Calculations on an Al self-adatom on Al(111) with 25 at.% Mo in the outermost layer with DFT-PBEsol (remark: the added element's arrangement is assumed) yield a nearest-neighbor Al distance at the saddle point of the minimum-barrier hop of 2.70 Å, a height above the topmost atom of the clean surface at the saddle point of the lowest-barrier hop of 2.06 Å, a net Bader charge at the saddle point of the lowest-energy hopping path of 0.09 e and an adatom spin moment magnitude (Hirshfeld) at the lowest-barrier hopping saddle point of 0.00 Bohr magnetons.